Computed values

PBEsol run on cubic Be2 C1 Ga1 Ta3 in Fd-3m finished: net moment = 0.00 μB per atom
r²SCAN run on monoclinic Al4 Be16 Rh3 Ru1 in Pm finished: net moment = 0.00 μB per atom
HSE06 run on tetragonal Ga1 In1 O6 Te1 in P42nm finished: net moment = 0.00 μB per atom
r²SCAN run on orthorhombic calcium scandate in Pnma finished: net moment = 0.00 μB per atom
r²SCAN run on orthorhombic Ba2 Mg1 P2 in Pnma finished: net moment = 0.00 μB per atom
r²SCAN run on C14 Laves phase DyMg2 (remark: 4f moments left out) finished: net moment = 0.00 μB per atom
r2SCAN+rVV10 run on trigonal In7 S7 Se2 in P-3m1 finished: net moment = 0.00 μB per atom
r²SCAN run on monoclinic Ca1 Ga2 P2 in P2/m finished: net moment = 0.00 μB per atom
HSE06+D3 run on Sb2Te3 in R-3m finished: net moment = 0.00 μB per atom
r²SCAN run on monoclinic Cs1 Ir3 Te8 in C2/m finished: net moment = 0.00 μB per atom
r2SCANh run on tetragonal Ga4 Ge1 Te4 in I-4 finished: net moment = 0.00 μB per atom
r²SCAN run on orthorhombic Ca3 Nb2 O12 Ta4 in Cmm2 finished: net moment = 0.00 μB per atom